{"formula": "a free-standing (111) film of 5 cation layers cut from polar orthorhombic (Pca21) ZrO2", "case": "polar axis c, with 1 × (3 O replaced by 2 N) on each face per 46 Å² cell", "xc": "one-shot HSE06 on r2SCAN+rVV10 orbitals and geometries", "remark": "not checked against measurements", "parent-crystal ΔE vs. bulk monoclinic (P21/c) [meV per cation]": 62.4}
{"formula": "free-standing (112) slab of tetragonal (P42/nmc) Hf0.5Zr0.5O2 with 8 cation layers", "case": "indices defined for lattice constants 3.6, 3.6, 5.2 Å, hafnium and zirconium occupying alternate planes, double-sided adsorption with 2 H2O per side in a 37 Å² cell", "xc": "r2SCAN on r2SCAN+rVV10 geometries", "remark": "not checked against measurements", "parent-crystal ΔE vs. bulk monoclinic (P21/c) [meV per cation]": 114.1}
{"formula": "free-standing (112) slab of tetragonal (P42/nmc) HfO2 with 16 cation layers", "case": "symmetry-restricted bare slab, Miller indices for a 3.6 × 3.6 × 5.2 Å cell", "xc": "r2SCAN+rVV10", "remark": "not checked against measurements", "parent-crystal ΔE vs. bulk monoclinic (P21/c) [meV per cation]": 127.8}